Simulation summary

At the BEEF-vdW level, InGeBi (space group Cm) shows a density of electronic states g(E) within roughly 0.2 eV on either side of the Fermi level of 0.654 states/eV per atom and a mean magnitude of the group velocity on the Fermi surface of 8.530 10⁵ m/s.